Simulation summary

At the PBEsol+U level, FeSbI (Pmn2_1) shows a Debye temperature from elastic wave velocities of 315.0 K.
According to GGA-PBE, CuCd2GaS4 (I-42m) has a Debye temperature from elastic wave velocities of 272.2 K.